Calculated properties

We ran r²SCAN+rVV10 on RbCuMgS₂ (Cmme) and found that its electric field gradient Vzz at S is 2.96 ×10²¹ V/m², its electric field gradient asymmetry η at the sulfur nucleus is 0.43, its magnitude of CQ(S) is 4.97 MHz and its highest NQR transition frequency for S is 2.56 MHz.
We ran r2SCAN on Y6Ag5Sn (Immm) and found that its reflectance dip wavelength is 420 nm and its R_min at the reflectivity dip is 35 %.